Computed values

Calculations on substitutional phosphorus on the oxygen site (site 3 of 8) in Y₂TaNbO₈ (P1) (1 in every 16 substituted) with PBE yield a total spin magnetic moment of the cell of 1 Bohr magnetons and a maximum atom-resolved spin moment of 0.486 Bohr magnetons.

Calculations on SnGe₂Si₉ (Cm) with GFN1-xTB (tight binding) yield a bulk modulus B_0 of 82 GPa.

With PBEsol, we obtain for Mg₃ZnHg₂O₆ (C2) a mean atomic volume of 13 Å³/atom.

Calculations on BaSrTiNbO₆ (F4̄3m) with PBEsol yield a density of 6.013 g/cc, an average nearest-neighbor distance of 2.156 angstrom, an a-axis lattice constant of 7.990 angstrom, a mean Sr–neighbor distance (12 nearest neighbors) of 2.825 angstrom and a mean Ba–neighbor distance (12 nearest neighbors) of 2.825 angstrom.

With PBEsol, we obtain for the (101) surface of Mo₂Co (I4/mcm) (slab thickness = 3.7 Å) a surface energy γ of 3.2 J/m².

With r2SCAN, we obtain for Si substituting for Ga in Sc2GaN3 (P-3m1) (1 in 4) (remark: doubtful: it includes the strain energy of another functional's geometry) a substitution energy of 0.0 eV.

Calculations on the (0001) surface of α-quartz SiO₂ (slab thickness = 9.1 Å) with PBE+D3(BJ) yield a valence band maximum below the vacuum level of 8.4 eV. As measured, SiO2 (amorphous) has an ionisation energy of 9.4 eV.

Calculations on the (001) surface of BaSi (Cmcm) (slab thickness = 8.2 Å) with PBE+D3(BJ) yield a work function φ of 2.4 eV.